First-principles data

crystal & symmetry & system & method & remark & highest Γ-point phonon frequency [cm^-1] \\
\hline
ZrNbMo2Ge2 & P4mm & - & HSEsol & without LO-TO splitting & 281 \\
ordered Sn$_{0.8}$Ge$_{0.2}$Te & I4 & under +3.38% shear between [100] and [001] & r²SCAN & doubtful: the cells may differ in a second way, such as a distortion that only some of them made, so their differences needn't come from the stated change; without LO-TO splitting & 139 \\
SnZnZr$_6$ & P$\bar{6}$m2 & - & PBEsol & without LO-TO splitting & 220 \\
ordered Sc$_{0.75}$In$_{0.25}$N & Pmmm & -2.4% (010) biaxial strain & r²SCAN & without LO-TO splitting & 659 \\
AuBi$_4$In$_3$ & I$\bar{4}$2m & - & PBEsol & without LO-TO splitting & 141 \\
AlB2-type B$_2$Nb & - & - & LDA & without LO-TO splitting & 815 \\
Sc2GaN3 & P3m1 & on the lattice of In2GaN3 & PBEsol & without LO-TO splitting & 618 \\
ordered Ga$_{0.75}$Al$_{0.25}$P$_{0.25}$As$_{0.75}$ & R3m & under 6 GPa pressure & PBEsol & without LO-TO splitting & 407 \\
In$_2$Pd$_3$S$_2$ & R$\bar{3}$m & - & PET-OMAD-S (machine-learned potential) & without LO-TO splitting & 351 \\
ordered Sr$_{0.5}$Ca$_{0.5}$Rh$_2$Sn$_2$ & Cmmm & - & PBEsol & without LO-TO splitting & 233 \\
ordered Zr$_2$Ge$_{0.5}$Si$_{0.5}$ & I422 & - & PET-OMat-S (machine-learned potential) & without LO-TO splitting & 314 \\
Al$_3$NiPtZnZr$_3$ & P$\bar{6}$ & - & PBEsol & without LO-TO splitting & 354 \\
ordered Ta$_{1.5}$Nb$_{0.5}$Ni & Fmm2 & - & PBEsol & without LO-TO splitting & 340 \\
GaHfTiZn & I$\bar{4}$m2 & - & PBEsol & without LO-TO splitting & 247 \\
Cu5Ge & R32 & - & HSEsol & without LO-TO splitting & 241 \\
Se$_2$Sn & Fdd2 & - & MACE-MPA-0 (machine-learned potential) & without LO-TO splitting & 232 \\
CoMn & Pmma & - & HSE06 & without LO-TO splitting & 324 \\
CuPt & Pmmn & - & PBEsol & without LO-TO splitting & 220 \\
AlO$_6$ScZn$_3$ & R3m & - & PET-MAD-S 1.6+D3(BJ) (machine-learned potential) & without LO-TO splitting & 737 \\
C$_2$SiTi & R3m & +2% (0001) biaxial strain & r²SCAN+D3(BJ) & without LO-TO splitting & 822 \\
Au$_3$Nb & P4/nmm & - & r²SCAN & without LO-TO splitting & 173 \\
BaCdPdSc & R3m & - & PBEsol & without LO-TO splitting & 218 \\
Ta2Si3C4Ge & I-4m2 & -3% biaxial strain in the (110) plane & PET-OMat-S (machine-learned potential) & without LO-TO splitting & 741 \\
ordered ZrS$_{0.5}$Se$_{1.5}$ & Pm & - & r²SCAN+D3(BJ) & without LO-TO splitting & 306 \\
At$_3$BrHf$_4$N$_4$ & Fmm2 & - & rVV10 & without LO-TO splitting & 747 \\
AgV & P4/nmm & under 16 GPa pressure & HSE06 & without LO-TO splitting & 332 \\
BaCdGaPd & R3m & - & HSE06 & without LO-TO splitting & 160 \\
AgCu$_3$Ir & Cm & ε$_{biax}$ = +3.6% in the (001) plane, all other strains zero & PET-OMAD-S (machine-learned potential) & without LO-TO splitting & 222 \\
Co2FeAl & Fm-3m & -2.4% uniaxial strain along [001] & PBEsol & without LO-TO splitting & 370 \\
AuInSn & P4/nmm & - & PET-OMAD-S (machine-learned potential) & without LO-TO splitting & 157 \\
F$_6$GeNi & R$\bar{3}$ & - & MACE-MPA-0 (machine-learned potential) & without LO-TO splitting & 620 \\
In3GaN4 & I-42m & - & PBEsol & without LO-TO splitting & 605 \\